Calculated properties

With rev-vdW-DF2//r2SCAN+rVV10, we obtain for the reaction Si-H* + SbCl3 → Si-SbCl2* + HCl (ligand exchange on a hydrogen-ended surface) on Si(100)-(2×1) with H-Si-Si-H surface dimers (A = 1.18 nm² per surface cell) (remark: not checked against measurements) an adsorption energy of the reactant before it reacts (negative values mean binding) of -0.39 eV, an energy of reaction between isolated reactants and isolated products of 0.07 eV, a ΔE_rxn from the separated reactants to the adsorbed products, prior to desorption of -0.01 eV and an energy needed to release the adsorbed product into the gas phase of 0.08 eV. With rev-vdW-DF2, we obtain for a parallel bilayer of WS2 sliding from AbA BcB to AbA CaC stacking (at -4% biaxial strain, sites lettered from the bottom, anions in capitals) (remark: not checked against measurements) a peak interlayer shear stress τ_max of 464 MPa. With r2SCAN+rVV10, we obtain for the band of the bend of OH bonded to Si (one mode per cell) at the reacting site before the step O-H* + (O)2MoCl3* → (O)3MoCl2* + HCl (earlier: MoCl5 binds at O-H and loses Cl as HCl, then the grafted group loses Cl as HCl to another O-H) on amorphous SiO₂ surface carrying 4.1 × 10¹⁴ OH/cm² (in-plane cell area of 1.5 nm²) (remark: one small patch, and a learned potential made the glass; noisy force constants) a contribution of the assigned motion to the band of 79 %. Calculations on AlAs (F-43m) with Mg replacing 3.12% of the Al atoms (6.8×10²⁰ cm⁻³) (periodically doped with neutral impurities, r2SCAN cell parameters from before doping, excluding SOC) with HSE06 on r2SCAN geometries (remark: not checked against measurements) yield an E_V − E_F of 0.135 eV and a depth of E_F below the CB edge of 2.175 eV. With PBEsol ΔSCF on r2SCAN+rVV10 geometries, we obtain for a C atom (bonded to 3 H and C; 3.1 Å above the adsorbate-free surface's top heavy atom) of intact adsorbed AlEt3 on bare Ge(100), with buckled dimers (p(2×2)) (coverage 0.78 per nm²) (remark: its lab check passed, but had no case like this; at best metastable, as a reacted form is lower) a BE(C 1s) relative to E_vac of the surface prior to adsorption (single-line experimental calibration) of 288.85 eV. With HSE06-D3(BJ)//r2SCAN+rVV10, we obtain for the etch step *AlF2 + *O + HF(g) + HF(g) → *AlF2-F + *O-H + HF(g) (HF splitting its H-F bond over AlF2 and O, with a second HF as the proton's relay) on a-Al₂O₃ with a surface fluorine concentration of 7.2 at./nm² (initial bonded neighbors of the site's Al atom: F 1.65 Å, F 1.72 Å, O 1.79 Å, O 1.82 Å, 1.11 nm² slab cell) (remark: not checked against measurements; a higher saddle may lie on the way; a lower path may exist; one patch of a glass that a learned potential made; one site of one small amorphous model; the barrier may be largely the molecule's release from another site; the surface is metastable, as it has a lower form) an activation energy from the adsorbed state of 1.04 eV, a TS energy relative to isolated reactants of -0.75 eV and an energy barrier for the back reaction from the adsorbed product complex of 0.36 eV. Calculations on adsorbed SiH₄ on Si-terminated NbSi₂(101̄2) carrying 6.5 pre-adsorbed Br per nm² (in-plane cell area 1.53 nm²) with r2SCAN+rVV10//rev-vdW-DF2 (remark: the same calculation in rev-vdW-DF2 missed its lab check on clean surfaces; the surface itself rearranges) yield an adsorbate binding energy (negative = attractive) of -0.21 eV. Calculations on the complex formation equilibrium [Ga(C₂H₈N₂)₂(H₂O)₂]³⁺ + C₂H₈N₂ ⇄ [Ga(C₂H₈N₂)₃]³⁺ + 2 H₂O in aqueous medium (ligand, in any protonation state: ethylenediamine) with ωB97M-V/C-PCM//B3LYP-D4 with no outer waters (remark: the same calculation in ωB97M-V/SMD missed its lab check) yield a binding constant expressed as log10 K at 25 °C of 17.5. Calculations on a Zn atom (with a share of the trapped electrons; neighbours O at 1.97, 2.03 and 2.11 Å; nearest metal In at 2.71 Å; 2.46 Å from the defect) at an O vacancy holding one H (charge -1; as H on metal; the missing O was bonded to 1 Ga and 3 Zn; nearest metals Zn at 1.7 Å, Ga at 2.1 Å, Zn at 2.5 Å, Zn at 2.8 Å and In at 2.8 Å) in amorphous indium gallium zinc oxide with an atomic ratio of In:Ga:Zn = 2:1:2 with LAK ΔSCF on r2SCAN geometries (remark: not checked against measurements; a learned potential made the glass; it may ionize in a larger cell; metals trap two of the electrons, and in HSE06 such forms are almost never as stable as charge +1; without the cell's charged background, about 0.2 eV higher per unit of positive charge) yield a core-electron binding energy shift ΔCEBE of Zn 2p from the Zn mean in the defect-free film of 0.17 eV. Calculations on the O interstitial at the SiO₂/Si₀.₇₅Ge₀.₂₅(110) interface (Si₀.₇₅Ge₀.₂₅ strained to Si) (9.2 Å into the Si0.75Ge0.25 from interface 2, bonded to 2 Si at charge 0) with HSE (remark: one site in one model) yield a net spin polarization N↑ − N↓ in charge state 0 of 0.00 μ_B, a d_min of the O atom (bond to Si, q = 0) of 1.617 Å and an atomic charge of O in the intrinsic atomic orbital basis, charge state 0 of -0.92 e. Calculations on a freestanding nanowire (growth direction [100], diameter 0.76 nm) of TaC (space group Fm3̄m) (18 atoms/cell, cell formula Ta₉C₉) with PBEsol on rescaled r2SCAN geometries (remark: this method missed its lab check on elements' work functions) yield a work function of 3.65 eV. With GGA-PBEsol, we obtain for the band of the C-H stretch of CH3 bonded to C (the higher in wavenumber of 2 such; one mode per cell) at the reacting site before the step Et* → CH2=CH2* + H* (earlier: Et is adsorbed alone) on bare Mo(110) (1.1 nm² cell) (remark: not checked against measurements) an out-of-plane IR intensity per cell of 4.7 km/mol. With PBEsol on HSE06 geometries, we obtain for Nb incorporated on the Hf sublattice adjacent to Y incorporated on the Hf sublattice (Nb_{Hf}–Y_{Hf}) in monoclinic HfO₂ (space group P2₁/c) (charge -1, spin 1/2, about C1 symmetry, nucleus: Hf with 7 O at 2.01 to 2.28 Å, 3.4 Å from the atom with the most spin) a Voronoi spin population of the atom of 0.011 electrons. With r2SCAN with a full core hole, we obtain for the O atom (of those within 4 Å) whose 1s level changes most at an O vacancy (charge +2) in am-InGaZnO₄ (remark: such values missed their lab check; a learned potential made the glass; some sites include a lasting rearrangement of the glass) an average defect-induced shift in the oxygen K-edge absorption onset over the 7 sites with 1 In and 2 Ga bonded neighbours, each referenced to the same atom without the defect of 0.13 eV, a mean O K-edge threshold shift with respect to the defect-free structure at the same site, 8 sites bonded to 1 In, 1 Ga and 1 Zn of -0.13 eV and a mean O K-edge threshold shift with respect to the defect-free structure at the same site, 11 sites bonded to 1 In, 1 Ga and 2 Zn of 0.05 eV. With ωB97M-V/SMD//B3LYP-D4, we obtain for H₃PO₄-induced splitting of SiF₃-OSi(OH)₃ (SiO₂ model cluster) at its Si–O bond under aqueous conditions (microsolvated by 6 extra waters, 1 mol/L etchant, associative route) (remark: this method missed its lab check) an electronic energy of the fourth transition state relative to the separated reactants (Si-O breaks and H transfer) of -38.8 kJ/mol and an electronic energy of the post-reactive complex measured from the reactants at infinite separation of -62.1 kJ/mol. Calculations on an ordered monolayer of the alkyne C14H26 (R-C≡CH → RCC* + ½ H2, R = dodecyl) on bare (111)-oriented silver surface (molecules packed at 4.63 per nm², 1 to a cell) with optB88-vdW on rev-vdW-DF2 geometries (remark: not checked against measurements; noisy by about 0.05 eV) yield a bare-surface work function Φ_0 of 4.80 eV. With ωB97M-V/C-PCM//B3LYP-D4, we obtain for the cluster-model (Si10, H-capped, (100)-like) edge Si(OH)₂-Si bond under oxidation by H₂O₂ with HF in aqueous solution (3 more explicit waters, c(etchant) = 1 mol/L, etchant preassembled, oxidation in multiple steps) (remark: this method missed its lab check) a ΔG_RC relative to isolated reactants (T = 25 °C) of 12.2 kJ/mol, a relative Gibbs energy of the intermediate adduct (25 °C, separated reactants taken as zero) of 73.1 kJ/mol, a free energy of the second transition state (formation of the Si-O bond, cleavage of the Si-Si and O-O bonds and 2 hydrogen transfers) with respect to the isolated reactants at 25 °C of 90.5 kJ/mol and a free energy of the product complex with respect to the isolated reactants at 25 °C of -509.5 kJ/mol. Calculations on the Al(N(CH₃)₂)2F* → Al(N(CH₃)₂)2* + F* step on Al-terminated ZrAl₃(110) in the D0₂₃ (tI16) structure with harmonic transition-state theory on RPBE//rev-vdW-DF2 yield a log10 of the forward rate constant in s⁻¹ at 200 °C of 8.1, a log10 of the forward rate constant in s⁻¹ at 300 °C of 9.0, a log10 of the forward rate constant in s⁻¹ at 400 °C of 9.6, a log10 of the site-normalized backward rate constant in s⁻¹ at unit coverages, 300 °C of 10.2 and a log10 of the reaction probability per gas-surface collision at 300 °C of 0.0. With harmonic transition-state theory on r2SCAN+rVV10//rev-vdW-DF2, we obtain for the reaction Ru(cymene)(tmm)* → Ru(CH2C(CH)CH2)(cymene)* + H* on Ru(0001) precovered with 7.5 O per nm² (1.59 nm² cell, cymene: p-cymene, tmm: trimethylenemethane) (remark: the same calculation in rev-vdW-DF2 missed its lab check on clean surfaces' barriers; may be too fast, as any rise to the separated fragments isn't counted) a log10 of the forward rate constant in s⁻¹ at 200 °C of 8.9, a log10 of the forward rate constant in s⁻¹ at 300 °C of 9.6 and a log10 of the forward rate constant in s⁻¹ at 400 °C of 10.1. Calculations on the aqueous cleavage of the In-O bond of In(OH)2(H2O)-OIn(OH)2(H2O) (a cluster model of In2O3) by acid hydrolysis with H3O⁺ (3 further explicit waters, etchant at 1 mol/L, hydrolysis) with ωB97M-V/SMD//B3LYP-D4 (remark: this method missed its lab check; the metal has fewer neighbors than in many solids, so may react far more easily than its film; the metal may hold too few waters; ωB97M-V's barriers on metals are below measured ones; forms with a further bridge, which can be much lower, were left out) yield a largest free energy barrier at 25 °C measured from the reactants or any preceding minimum of 43.7 kJ/mol and a log10(k_Eyring/s⁻¹) per bond at 25 °C with 1 mol/L etchant of 5.1. With r²SCAN, we obtain for Be on Si's site next to Mg on Si's site in 4H-SiC (space group P63mc) (on the hexagonal site of Si and the hexagonal site of Si, net spin 2 μB at charge 0 and 1 μB at charge -1, in a metastable form at charge -1) (remark: the spin is unsure; such barriers missed their lab check, and real ones can be far lower) a non-radiative hole-capture barrier by Marcus theory, starting from charge state -1 of 0.06 eV. With GGA-PBEsol, we obtain for the band of the Ge-H stretch of GeH bonded to Ge and two Si (one mode per cell) at the reacting site after the step O-H* + SiMe3(NMe2) → O-SiMe3* + HNMe2 on Si₀.₅Ge₀.₅(100) decorated with OH on each dimer's Si atom and H on its Ge atom, zigzag along the row (in-plane cell area of 1.2 nm²) (remark: one random arrangement of the alloy; the product may have lower forms) a mean length of the bonds involved in the stretch of 1.551 Å. Calculations on Li incorporated on the Al sublattice adjacent to H in an interstitial position (Li_{Al}–Hᵢ) in AlN (charge 0, spin 1/2, about Cs symmetry, nucleus: N with 4 Al at 1.88 to 1.90 Å, 2.9 Å from the atom with the most spin, mean of 2 alike) with DD-PBE0 on HSE06 geometries yield an isotropic part of the nitrogen-14 hyperfine tensor of 2.76 MHz, a nitrogen-14 anisotropic hyperfine parameter (A∥ − a)/2 of 2.58 MHz, an e²Qq/h (¹⁴N) of 0.18 MHz and a Voronoi spin population of the atom of 0.044 electrons. With HSE, we obtain for nitrogen substituting for oxygen together with added hydrogen near the amorphous Al₂O₃/amorphous InGaZn₄O₇ interface (6.4 angstroms inside the InGaZn₄O₇ (amorphous) from interface 1) (remark: one site in one model) a net spin polarization N↑ − N↓ in charge state +6 of 0.00 μ_B. Calculations on Zr randomly substituted for Rh in Rh (space group Fm3̄m) (c = 12.0/100 per lattice site) with GGA-PBEsol yield a shortest Zr–Zr distance of 2.83 Å, a smallest separation between any zirconium atom and its nearest rhodium neighbour of 2.54 Å and a shortest Rh–Rh distance of 2.58 Å. Calculations on a C atom (in a molecule with no bond to the surface; bonded to 2 H and 2 C; 1.5 Å above the adsorbate-free surface's top heavy atom) of intact adsorbed Ru(EtCp)2 on a-Si₃N₄ with 4.3 NH₂ sites and 4.3 NH sites per nm² of surface (coverage 0.86 × 10¹⁴ cm⁻²) with PBEsol ΔSCF on r2SCAN+rVV10 geometries (remark: not checked against measurements; one small patch, and a learned potential made the glass; the surface is metastable, as it has a lower form) yield a core-level C 1s binding-energy shift (relative to C bonded to 2 H and 2 C in gaseous Ru(EtCp)2) of -1.50 eV. With r²SCAN, we obtain for a freestanding 0.71 nm thick membrane with (111) surface orientation, made of Al₃Sc (space group Pm3̄m) (3 layers of atoms, upper face decorated with ordered oxygen adatoms (3.5 nm⁻²), J ∥ [12̄1], T = 300 K) (remark: not checked against measurements) an electrical conductivity normalized to the bulk value for the same constant relaxation time of 0.335. With HSE06 on r2SCAN geometries, we obtain for an O atom (neighbours Zn at 1.92 Å (which has 4 O), Zn at 2.02 Å (4 O), In at 2.16 Å (5 O), Zn at 2.16 Å (4 O); 2.25 Å from the defect) at an O vacancy (charge 0; the missing O was bonded to 3 In and 1 Zn; nearest metals In at 1.9 Å, Zn at 2.3 Å, In at 2.4 Å, In at 2.5 Å and Zn at 2.8 Å) in amorphous indium gallium zinc oxide with an atomic ratio of In:Ga:Zn = 2:1:3 (remark: such values missed their lab check; a learned potential made the glass; it may ionize in a larger cell) a ¹⁷O NMR quadrupolar coupling parameter C_Q of 1.92 MHz and an asymmetry η_Q of the quadrupole coupling tensor of 0.27. Calculations on Sr-substituted polar orthorhombic Hf₀.₅Zr₀.₅O₂ with Sr on 3.12% of cation sites, having compensating vacancies on 1.56% and uncompensated vacancies on 3.12% of its O sites (zero stress, single Zr₁₆Hf₁₅SrO₆₁ SQS, single domain, axis 1 ∥ long axis, axis 3 ∥ P (fluorite reference)) with GGA-PBEsol (remark: not checked against measurements) yield a piezoelectric constant e33 of -1.24 C m⁻², a piezoelectric constant e31 of -0.93 C m⁻², a piezoelectric constant e32 of -1.26 C m⁻², a piezoelectric constant e15 of 0.04 C m⁻² and a piezoelectric constant e24 of 0.78 C m⁻². With r2SCAN with HSE06 band edges, we obtain for Se incorporated on the O sublattice (Se_{O}) in trigonal YOF (remark: such peaks were too low in GaN) a luminescence band maximum for radiative capture of an electron by the defect with charge +2 of 1.47 eV. With harmonic transition-state theory on optB88-vdW//rev-vdW-DF2, we obtain for the step Al(N,N'-dimethylacetamidinate)* → Al* + N,N'-dimethylacetamidinate* on Cu(111) (Me-amd: N,N'-dimethylacetamidinate) (remark: the same calculation in rev-vdW-DF2 missed its lab check on barriers; DFT didn't follow the whole path) a log10 of the forward rate constant in s⁻¹ at 200 °C of -4.7, a log10 of the forward rate constant in s⁻¹ at 300 °C of -1.9, a log10 of the forward rate constant in s⁻¹ at 400 °C of 0.0 and a log10 of the site-normalized backward rate constant in s⁻¹ at unit coverages, 300 °C of 11.8. Calculations on the elementary step N₂H₄* → NH₂NH* + H* on Cl-covered Ir(111) with 7.8 preadsorbed Cl atoms per nm² (in-plane cell area 1.03 nm²) with harmonic transition-state theory on optB88-vdW//rev-vdW-DF2 (remark: the same calculation in rev-vdW-DF2 missed its lab check on clean surfaces' barriers; the barrier may be too high, as the path starts above the reactants' lowest state; the layer rearranges into a higher form than its reference, and a lower one may exist; the search may have missed a lower arrangement of the layer; any barrier to entering the layer is left out) yield a log10 of the probability of reaction per impinging gas molecule at 300 °C, provided the layer does not block it of -0.1.